Calculated properties

PBEsol predicts that HfO2 (polar orthorhombic Pca2₁) doped with Sr on 3.12% of the cation sublattice and charge-balanced by vacancies on 1.56% of O sites ((111)-oriented film at 0% epitaxial strain, biaxial, one Hf31SrO63 special quasirandom structure, uniform switching through the t-phase) (remark: not checked against measurements; the tetragonal structure is distorted) has a switching barrier of 62.6 meV per formula unit, an energy of the reversed state relative to the start, with the dopants left in place of 26.7 meV per formula unit and a spontaneous polarization (half the charge switched along c) of 49.7 μC/cm².
HSE06 on r²SCAN+rVV10 geometries gives polar orthorhombic Hf0.5Zr0.5O2 (space group Pca2_1) with 6.25% of the cations replaced by Al and 6.25% by Ta (0 GPa, one Hf14Zr14Al2Ta2O64 quasirandom supercell, lowest of the unconstrained ferroelectric switching paths found, 32 formula units) (remark: not checked against measurements) a switching barrier of 21.6 meV per formula unit.
LDA gives wurtzite GaN with B on 8.33% of the cation sites ((0001) film at -2% biaxial strain, one quasi-random Ga44B4N48 cell, lowest unconstrained path found for polarization reversal in 48 formula units) (remark: not checked against measurements) a switching barrier of 130.2 meV per formula unit.
r²SCAN+rVV10 predicts that Hf0.5Zr0.5O2 (polar orthorhombic Pca2₁) doped with Al on 6.25% of the cation sublattice and charge-balanced by vacancies on 1.56% of O sites (film orientation (111), biaxial strain +1%, one Hf15Zr15Al2O63 SQS, switching path: uniform, polar ↔ spacer layer swap) (remark: not checked against measurements; the band's highest image may be no saddle; another path to the same state is lower) has a switching barrier of 60.9 meV per formula unit.
r²SCAN+rVV10 gives the polar o-phase of ZrO2 (Pca2_1) with Sn substituting 6.25% of the cations and 3.12% of the O sites left vacant without charge compensation (stress-free cell, one SQS of composition Zr30Sn2O62, uniform +P to -P reversal, polar ↔ spacer layers) (remark: not checked against measurements) a switching barrier of 55.9 meV per formula unit, an energy of the reversed state relative to the start, with the dopants left in place of 43.0 meV per formula unit and a spontaneous polarization (half the charge switched along c) of 48.1 μC/cm².
r²SCAN+rVV10 predicts that Hf0.5Zr0.5O2 (polar orthorhombic Pca2₁) doped with Pb on 9.38% of the cation sublattice and charge-balanced by vacancies on 4.69% of O sites (zero stress, single Zr15Hf14Pb3O61 SQS, homogeneous polarization switching via Pbcm, O ions crossing the cation planes) (remark: not checked against measurements) has a switching barrier of 116.5 meV per formula unit, an energy of the reversed state relative to the start, with the dopants left in place of 2.1 meV per formula unit and a spontaneous polarization (half the charge switched along c) of 61.8 μC/cm².
r²SCAN predicts that wurtzite AlN with Zn on 6.25% of the cation sites and Mo on 2.08% of the cation sites (stress-free, one quasi-random Al44Zn3MoN48 cell, uniform polarization reversal through the layered hexagonal structure) (remark: not checked against measurements) has a switching barrier of 217.2 meV per formula unit, an energy of the reversed state relative to the start, with the dopants left in place of -5.6 meV per formula unit and a spontaneous polarization (half the charge switched along c) of 133.1 μC/cm².
PBEsol predicts that polar orthorhombic (Pca21) Hf0.5Zr0.5O2 with Ge on 6.25% of the cation sites and uncompensated vacancies on 1.56% of the O sites (stress-free, one quasi-random Hf15Zr15Ge2O63 cell, uniform polarization reversal with oxygen crossing the cation planes, through Pbcm) (remark: not checked against measurements) has a switching barrier of 145.6 meV per formula unit, an energy of the reversed state relative to the start, with the dopants left in place of 4.9 meV per formula unit and a spontaneous polarization (half the charge switched along c) of 71.8 μC/cm².
PBEsol predicts that the polar Pca2₁ phase of ZrO2 doped with N on 3.12% of anion sites and compensated by vacancies on 1.56% of O sites (polarization flipped uniformly in a stress-free Zr32O61N2 cell, polar layers and nonpolar spacers trading roles) (remark: not checked against measurements) has a switching barrier of 49.7 meV per formula unit, an energy of the reversed state relative to the start, with the dopants left in place of 34.5 meV per formula unit and a spontaneous polarization (half the charge switched along c) of 51.3 μC/cm².
LDA gives o-Hf0.5Zr0.5O2 (Pca2₁, polar) (no applied stress, one quasirandom Hf16Zr16O64 supercell, single-domain homogeneous reversal by way of the T phase (P4_2/nmc)) (remark: not checked against measurements) a switching barrier of 56.9 meV per formula unit and a spontaneous polarization (half the charge switched along c) of 56.7 μC/cm².
HSE06 on r²SCAN+rVV10 geometries predicts that Ca-Ta co-doped wurtzite GaN with 33.3% Ca and 16.7% Ta on the cation sites (zero pressure, single Ga24Ca16Ta8N48 SQS realization, uniform (no nucleation or domain walls) switching through the layered hexagonal structure) (remark: not checked against measurements) has a switching barrier of 121.8 meV per formula unit.
r²SCAN+rVV10 gives polar orthorhombic Hf0.5Zr0.5O2 (space group Pca2_1) with 12.5% of the cations replaced by Y and 12.5% by Ta (no applied stress, one quasirandom Hf12Zr12Y4Ta4O64 supercell, single-domain homogeneous reversal by way of the T phase (P4_2/nmc)) (remark: not checked against measurements) a switching barrier of 41.9 meV per formula unit, an energy of the reversed state relative to the start, with the dopants left in place of -3.3 meV per formula unit and a spontaneous polarization (half the charge switched along c) of 52.7 μC/cm².